Formula; System; Method; Remark; Result
amorphous InGaZnO4 of low density (5.24 g/cm³); "O atom (neighbours Ga at 1.84 Å (which has 3 O), Ga at 1.85 Å (4 O), Zn at 2.13 Å (4 O); 3.32 Å from the defect) at an O vacancy (charge +1; the missing O was bonded to 2 Ga and 1 Zn; nearest metals Ga at 1.8 Å, Zn at 2.1 Å, Ga at 2.7 Å, Zn at 3.1 Å and Zn at 3.6 Å)"; LAK on r²SCAN geometries; "a learned potential made the glass; this form is never the stable one in HSE06"; "net s spin on the atom (in its PAW sphere) 0.005 electrons; net p spin on the atom (in its PAW sphere) 0.056 electrons"
amorphous gallium-zinc oxide (2:1 Ga:Zn); "Zn atom (neighbours O at 1.92, 1.96, 1.97 and 1.99 Å; H at 1.77 Å; nearest metal Ga at 2.91 Å; 1.77 Å from the defect) at an O vacancy holding two H (charge +1; as two H on metals; the missing O was bonded to 2 Ga and 2 Zn; nearest metals Ga at 2.2 Å, Zn at 2.4 Å, Ga at 2.4 Å, Zn at 2.6 Å and Ga at 3.6 Å)"; LAK on r²SCAN geometries; "a learned potential made the glass; this form is never the stable one in HSE06"; "net s spin on the atom (in its PAW sphere) -0.009 electrons; net p spin on the atom (in its PAW sphere) -0.001 electrons; net d spin on the atom (in its PAW sphere) 0.077 electrons"